Formula & Space group & Case & Theory & Strain normal to the (0001) plane [%] \\
\hline
trigonal Ga$_{3}$B$_{3}$N$_{5}$As & P3m1 & biaxially strained by -0.75% in the (0001) plane & r2SCAN+rVV10 & 0.132 \\
Zn3SSeTe & P3m1, #156 & (0001) plane strained biaxially by -1.5% & GGA-PBEsol & 0.971 \\